Compound, Symmetry, System, Method, Remark, Result
gas-phase reaction Li(MeCp) → Li + MeCp, -, -, a collision-limit estimate on CCSD(T)//PBE0-D3(BJ), not checked against measurements, log₁₀ of the upper-bound high-pressure-limit rate coefficient in s⁻¹ at 200 °C -20.7; log₁₀ of the upper-bound high-pressure-limit rate coefficient in s⁻¹ at 300 °C -14.1; log₁₀ of the upper-bound high-pressure-limit rate coefficient in s⁻¹ at 400 °C -9.4
reaction MoH2(cyclo[CCHCHCHCH])(Cp)* → MoH2(Cp)* + cyclo[CCHCHCHCH]* on Mo(321), -, -, optB88-vdW//rev-vdW-DF2, the same calculation in rev-vdW-DF2 missed its lab check, activation energy from the adsorbed reactant 0.44 eV
reaction Ni(CH2CHCH2)(Cp)* + H* → Ni(Cp)* + CH3CHCH2* on Si-terminated NiSi2(111), -, -, harmonic transition-state theory on RPBE//rev-vdW-DF2, "only an estimate, as no saddle converged", "log10 of the forward rate constant in s⁻¹ at 200 °C, per site at unit coverages -0.6; log10 of the forward rate constant in s⁻¹ at 300 °C, per site at unit coverages 1.9; log10 of the forward rate constant in s⁻¹ at 400 °C, per site at unit coverages 3.7; log10 kb (s⁻¹ per site, unit coverages) at 300 °C -8.5"
amorphous Ga-Zn-O with Ga:Zn = 1:5, -, "O atom (bonded to 4 Zn; 2.81 Å from the defect) at an O vacancy holding two H (charge +2; as one H on metal and a hydroxyl; the missing O was bonded to 4 Zn; nearest metals Zn at 2.1 Å, Zn at 2.2 Å, Zn at 2.3 Å, Zn at 2.8 Å and Zn at 3.7 Å)", LAK on r2SCAN geometries, such values missed their lab check; a learned potential made the glass, ¹⁷O quadrupole coupling C_Q (eQV_zz/h) 2.65 MHz
an extra Ir atom in amorphous HfO2, -, "charge -1, Fermi level at mid-gap, mean over cells' lowest sites", r2SCAN+rVV10 on r2SCAN geometries, not checked against measurements; a learned potential made the glass; the glass settled further in some cells, formation energy with μ_Ir = E(bulk Ir) 3.78 eV; E_sol (ref. free Ir atom) -3.80 eV
wurtzite Al0.75Sc0.25N doped with 2.08% In on the cation sites, -, "fully relaxed Al35Sc12InN48 supercell, one special quasi-random structure", GGA-PBEsol, -, piezoelectrically stiffened longitudinal sound velocity along the c axis 8.90 km/s
amorphous 2:1:1 indium-gallium-zinc oxide, -, "Ga atom (with a share of the trapped electrons; neighbours O at 2.01, 2.04, 2.05 and 2.13 Å; nearest metal Zn at 2.69 Å; 1.56 Å from the defect) at an O vacancy (charge 0; the missing O was bonded to 2 Ga and 1 Zn; nearest metals Zn at 1.5 Å, Ga at 1.6 Å, Ga at 2.3 Å, Ga at 2.5 Å and Ga at 3.4 Å)", r²SCAN, such values missed their lab check; a learned potential made the glass, quadrupole interaction constant C_Q of the ⁷¹Ga nucleus -11.9 MHz; electric-field-gradient (EFG) asymmetry η 0.52
low-density amorphous InGaZnO4 (5.24 g/cm³), -, "O atom (bonded to 1 In and 2 Ga at 1.86 to 2.03 Å), pristine structure from quench run 4", LAK on r2SCAN geometries, such values missed their lab check; a learned potential made the glass, ¹⁷O quadrupole coupling C_Q (eQV_zz/h) 4.77 MHz
gaseous PF4, -, -, ωB97M-V//PBE0-D3(BJ), -, spin multiplicity of the ground state 2
pristine TiN (100) facet, -, "surface Ti atom (bonded to 5 N, and to N of the adsorbate; level with the adsorbate-free surface's top heavy atom; one of 2 alike) beside intact adsorbed benzotriazole, adsorbate coverage of 0.86 per nm²", r2SCAN on r2SCAN+rVV10 geometries, -, Ti Bader charge (ground state) 1.86 e; Bader charge of Ti with the core hole (hole charge included) 1.49 e; initial-state Ti 2p3/2 CLS range over like atoms (max − min) 0.07 eV
dissociation of TaCl4* into TaCl3* and Cl* on N-terminated ε-TaN(10-11), -, -, r2SCAN+rVV10//rev-vdW-DF2, the same calculation in rev-vdW-DF2 missed its lab check, activation energy from the adsorbed reactant 0.22 eV
gas-phase dissociative ionization e⁻ + P(OEt)3 → P(OEt)2 + OEt⁺ (rearranged) + 2 e⁻, -, -, r2SCAN-D4//ωB97X-D3(BJ), not checked against measurements, "Eth (thermochemical, 0 K) 10.07 eV"
alpha-Al2O3, R-3c, "zinc atom occupying an aluminum lattice site, charge 0, spin 1/2, about C1 symmetry, nucleus: Zn with 6 O at 1.92 to 2.12 Å, part of the defect, 2.08 Å from the atom with the most spin", HSE, the isotropic part lacks core polarization, isotropic hyperfine coupling constant of ⁶⁷Zn -63.3 MHz; b(⁶⁷Zn) (hyperfine convention A∥ = a + 2b) 17.5 MHz
the gas-phase reaction ZnMe(NiPr2) → ZnMe(NHiPr) + propene, -, -, r2SCAN-D4//PBE0-D3(BJ), not checked against measurements, single-step enthalpy barrier at 298 K 247.5 kJ/mol
amorphous 1:2:1 indium-gallium-zinc oxide, -, "Zn atom (bonded to 4 O at 1.93 to 2.03 Å), pristine structure from quench run 4", LAK on r2SCAN geometries, such values missed their lab check; a learned potential made the glass, zinc-67 quadrupolar coupling C_Q 37.3 MHz
anatase-type TiO2 with Ti-site co-doping by 1 Al and 1 Sb per 16 formula units, -, "most stable configuration found, fully relaxed cell, orthorhombic Pmm2, parent anatase axes with a ≤ b", DFT-LDA, not checked against measurements, a-axis length 3.741 Å; unit cell parameter b 3.743 Å; length of lattice vector c 9.513 Å; formula-unit volume 33.30 Å^3
"Ni at the Mo/TiN coincidence phase boundary, (110) plane of Mo against the Ti-terminated (111) plane of TiN", -, "area per solute 0.98 nm², supercell with 14:13 surface cells, rotation angle 0.8°, in-plane strains in TiN of 0.2% and -2.7%", GGA-PBEsol, "not checked against measurements; an idealized interface, with no sites tried inside the TiN", "E_seg at the most favorable segregation site, relative to a substitutional site in bulk Mo (negative if bound) -0.42 eV"
wurtzite GaN, P6_3mc, "gallium–nitrogen divacancy (V(Ga)–V(N)), charge +3, spin 3/2, about Cs symmetry, nucleus: N with 3 Ga at 1.93 to 1.94 Å, with the most spin, mean of 3 alike", HSE, a state with opposed spins is lower; the ground state is unsure, isotropic part of the nitrogen-14 hyperfine tensor 11.1 MHz; ¹⁴N dipolar HFCC A_dip (A∥ = A_iso + 2A_dip) 13.0 MHz; CQ(¹⁴N) 4.55 MHz; EFG asymmetry (Vxx − Vyy)/Vzz 0.04; ∫(ρ↑ − ρ↓) dV over the atom's Voronoi cell 0.879 electrons; net s-electron spin within the atom's projector augmented-wave sphere 0.023 electrons
polar orthorhombic (Pca21) HfO2 with Gd on 12.5% of the cation sites and Nb on 12.5% of the cation sites, -, "stress-free, single Hf24Gd4Nb4O64 special quasirandom structure, lowest-barrier path found without constraints for polarization reversal in 32 formula units", r2SCAN+rVV10, not checked against measurements, polarization switching barrier 28.1 meV per formula unit
"V_O defect in amorphous In-Zn oxide, In/Zn = 1/2", -, S3 (156-atom structural model), DD-PBE0, a learned potential made the glass; not checked against measurements, "long-range migration barrier from the lowest-energy site, charge state +2 1.37 eV"
GeO2/Ge(110) interface, -, O atom (bonded to 2 Ge at 1.74 Å with an angle of 125°; 5.1 Å into the amorphous GeO2 from the interface) in a stack, HSE06 ΔSCF, atoms' shifts narrowly missed their lab check; one small model of the interface, oxygen 1s binding energy minus its average over the interior of the amorphous GeO2 layer 0.12 eV
hexagonal La2O3, -, "titanium atom occupying a lanthanum lattice site, lowest-energy structure taken separately for each charge", HSE, not checked against measurements, donor level (+/0) above Ev 4.08 eV; pressure coefficient of ε(+1/0) − EV -20 meV/GPa; pressure derivative of the (+1/0) level depth below the conduction-band minimum 25 meV/GPa
two-atom system of uncharged F and Zr in free space, -, "vs. Ecm, classical scattering on the repulsive part of V(r), lowest state found", scalar-relativistic r2SCAN, not checked against measurements, diffusion cross section at 100 eV 2.70 Å²; diffusion cross section at 300 eV 1.66 Å²; diffusion cross section at 1000 eV 0.841 Å²; diffusion cross section at 3000 eV 0.379 Å²
"silylated alpha-cristobalite SiO2 (101) surface, 2.4 O-SiMe3 and 2.4 OH per square nanometer", -, "etch step (*O)Si(CH3)3 + H2O(g) → (*O)Si(CH3)2(OH) + CH4(g) (H2O replacing CH3), 1.63 nm² surface cell", RPBE//r2SCAN+rVV10, not checked against measurements, "adsorption energy of the unreacted molecule (negative = exothermic) -0.17 eV; energy of the separated products relative to the separated reactants -1.53 eV; ΔE_rxn (separated reactants → adsorbed products, before desorption) -1.03 eV"